Q: What does PBEsol give for Ta3V3N10 (space group Amm2) (remark: doubtful: the cell and its end members may not have kept one structure)?
A: The excess enthalpy over a mechanical mixture of Cmcm Ta3N5 and Cmcm V3N5 is 35.03 meV atom⁻¹.